Calculated properties

PBEsol + Landauer transport run on Mn in bcc Mo (at the Σ13 (510)[001] STGB), substitutional solute on the Mo site, 3.95 atoms nm⁻² (remark: the same calculation in r2SCAN missed its lab check on pure metals' clean boundaries; the functionals differ widely on the added resistance; what a magnetic solute adds depends strongly on the functional; the functionals differ on the solute's moment; may not be converged; its magnetic state is unsure) finished: AR_↑ = 1.25 fΩ m², spin-down specific resistance = 1.25 fΩ m²